Formula & Theory & Remark & Result \\
\hline
hexagonal WC(10$\bar{1}$0)/trigonal SrZn$_{2}$P$_{2}$(0001) junction, lattice match 2 & r2SCAN+rVV10 & this method failed a lab check: work of separation & work of separation W$_{sep}$ 1.59 J m-2 \\
hexagonal Ti$_{5}$Si$_{3}$(10$\bar{1}$0)/orthorhombic CuSe$_{2}$(010) junction & r2SCAN+rVV10 & - & work of separation W$_{sep}$ 3.66 J m-2; shortest distance across the interface 2.36 Å; work function of the film minus that of the substrate -1.44 eV \\
trigonal La$_{2}$O$_{2}$S(0001)/cubic InP(111)A junction, lattice match 2 & r2SCAN+rVV10 & - & work of separation W$_{sep}$ 1.32 J m-2; shortest distance across the interface 2.21 Å; interface dipole potential -1.20 eV \\
Im-3m Ta(100) on P42/mnm RuIn3(100) & r2SCAN+rVV10 & this method failed a lab check: work of separation & work of separation W$_{sep}$ 3.72 J m-2 \\